a-InGaZnO4, O atom (bonded to 1 In, 2 Ga and 1 Zn; 2.58 Å from the defect) at an O vacancy holding one H (charge -1; as H on metal; the missing O was bonded to 1 In, 1 Ga and 1 Zn; nearest metals In at 1.5 Å, Ga at 1.6 Å, Ga at 2.6 Å, Ga at 3.5 Å and Ga at 3.6 Å) by DFT (r2SCAN) (remark: such values missed their lab check; a learned potential made the glass; the structure isn't a minimum in HSE06; metals trap two of the electrons, and in HSE06 such forms are almost never as stable as charge +1) -> nuclear quadrupole coupling constant C_Q of ¹⁷O 2.75 MHz, quadrupole asymmetry parameter η 0.52